{"formula": "La2YIr", "sg": "Pnma", "xc": "DFT-r2SCAN", "theoretical density [g cm⁻³]": 7.63, "energy above the convex hull of competing phases [meV atom⁻¹]": 29, "cohesive energy (E_coh) [eV per atom]": 5.31, "N(E_F) [per eV per atom]": 0.89}